Calculated properties

1. diffusion of the interstitial B along the coincidence interface of tetragonal MoSi2(110) with Ti-terminated TiN(111), lattices matched 4:9 by surface cells, in-plane rotation 0.1°, TiN lattice strained to fit by 0.9% and 0.6%: RPBE (remark: the same calculation in r2SCAN missed its lab check; an idealized interface) E<sub>segr</sub> vs the same defect in bulk MoSi<sub>2</sub> (<0 = bound) -1.48 eV
2. Ni at the Σ27 (115)[1-10] symmetric tilt grain boundary in fcc Cu, most stable site, one solute atom per 1.00 nm²: r2SCAN shortest Ni–Cu interatomic distance involving the solute 2.42 Å, Bader partial charge of the Ni impurity atom -0.10 e, Voronoi volume of the Ni solute 10.8 Å3
3. bare Ta(110) slab, reacted Pt(MeCp)Me3 (split into C8H13Pt (on Ta) and CH3 (on Ta)), adsorption density 0.81 nm⁻²: r2SCAN on r2SCAN+rVV10 geometries (remark: other products may be lower) WF after adsorption 3.91 eV
4. polar orthorhombic (Pca21) ZrO2 with Y on 6.25% of the cation sites and Cl on 3.12% of the anion sites, stress-free, one quasi-random Zr30Y2O62Cl2 cell, single domain, axis 1 the long one and 3 along the polarization as counted from fluorite: LDA (remark: not checked against measurements) C11 380 GPa, C22 355 GPa, C33 333 GPa, C23 119 GPa, C13 117 GPa, C12 158 GPa
5. interstitial O near the SiO<sub>2</sub>/Si<sub>0.5</sub>Ge<sub>0.5</sub>(001) interface, with Si<sub>0.5</sub>Ge<sub>0.5</sub> strained to match Si, 2.4 Å inside a-SiO<sub>2</sub> from interface 1, Si coordination number 2 (q = 0) and 2 (q = -2): HSE06 (remark: one site in one model; shallow levels aren't counted; includes a wider rearrangement of the stack; its depth differs with its charge) charge state stable throughout the band gap of Si<sub>0.5</sub>Ge<sub>0.5</sub> -2 e
6. amorphous InGaZnO<sub>4</sub> with a surface OH density of 6.9 nm⁻², reaction O-H* + ZrCl4 → O-ZrCl3* + HCl (first ligand exchange), 1.16 nm² surface cell: transition-state theory on HSE06-D3(BJ)//r2SCAN+rVV10 (remark: r2SCAN+rVV10 missed its lab check on barriers; a higher saddle may lie on the way; one patch of a glass that a learned potential made; other bonds change too; the products lie above the transition state) log10(k<sub>f</sub>/s⁻¹) at 100 °C starting from the adsorbed pre-reaction complex -4.3, log10(k<sub>f</sub>/s⁻¹) at 200 °C starting from the adsorbed pre-reaction complex -0.6, log10(k<sub>f</sub>/s⁻¹) at 300 °C starting from the adsorbed pre-reaction complex 1.8, log10(k<sub>f</sub>/s⁻¹) at 400 °C starting from the adsorbed pre-reaction complex 3.5
7. AsGa, complex formed by an As vacancy and a Ga antisite on the As site (V<sub>As</sub>–Ga<sub>As</sub>), lowest-energy structure taken separately for each charge: DD-r2SCAN Ω<sub>rel</sub> for q = +1 with E<sub>F</sub> at the valence-band maximum 22.0 Å3, relaxation volume at charge +1, Fermi level at the bottom of the conduction band 40.3 Å3, lowest (most negative or least positive) strain derivative of the formation energy among defect orientations, (001) biaxial tension, charge state +1, Fermi level at the valence band maximum -139 meV/%, maximum dE_f/dε over defect orientations for biaxial tensile strain in the (001) plane, q = +1, E<sub>F</sub> at the VBM -75 meV/%, dE_f/dε for uniaxial stress ∥ [110] (ε > 0 in tension, q = +1, E<sub>F</sub> = E<sub>VBM</sub>, min. over orientations) -72 meV/%, max. dE_f/dε over orientations (uniaxial stress ∥ [110], tensile ε > 0, q = +1, E<sub>F</sub> = E<sub>VBM</sub>) -10 meV/%
8. α-Al<sub>2</sub>O<sub>3</sub>, complex formed by Zn replacing Al and C replacing Al (Zn<sub>Al</sub>–C<sub>Al</sub>), charge +1, spin 1/2, about C1 symmetry, nucleus: Al with 6 O at 1.86 to 1.96 Å, 1.91 Å from the atom with the most spin: HSE06 (remark: the isotropic part lacks core polarization) isotropic component of the aluminum-27 hyperfine interaction -16.1 MHz, axial part b of the aluminum-27 hyperfine interaction (A∥ = A<sub>iso</sub> + 2b) 1.07 MHz